## CdZn₃S₃O (Amm2)
PBEsol results
average nearest-neighbor distance around S (CN = 4): 2.371 Å

## ZnCd₃O₄ (Pm-3m)
PBEsol results
crystal density: 7.836 g/cc
⟨dNN⟩: 2.312 Å
unit-cell edge length a: 4.624 Å
average nearest-neighbor distance around Cd (CN = 6): 2.312 Å
average nearest-neighbor distance around Zn (CN = 6): 2.312 Å

## IrRh₂Al₃ (Cmmm), neutral Rh antisite on the Al site (RhAl) (next to 2 Ir and 6 Rh), 24 atoms/cell
LDA results
DOS near EF (about ±0.4 eV): 0.369 states/eV per atom

## Hf₃Se₅S (P31m)
MACE-MPA-0+D3(BJ) (machine-learned potential) results
wavenumber of the lowest-lying optical phonon at the Brillouin zone centre (negative if imaginary): 53.86 cm⁻¹